With PBEsol ΔSCF on r2SCAN+rVV10 geometries, we obtain for a Hf atom (in HHfI2O; bonded to O and 2 I, and to 3 O of the surface) of the adsorbed product of the step O-HfI3* + H2O → O-HfI2(OH)* + HI (earlier: HfI4 binds at O-H and loses I as HI) on hydroxylated monoclinic HfO2(-111), with 2.3 terminal OH and 2.3 bridging OH per nm² (coverage 0.76 per nm²) (remark: its lab check passed, but had no case like this; its calibration, in a metal, may not carry over; the product may have lower forms; less sure for a transition metal in a compound) a Hf 4f7/2 core ionization energy (relative to the vacuum level of the surface with no adsorbate, calibrated using one experimental peak) of 21.48 eV.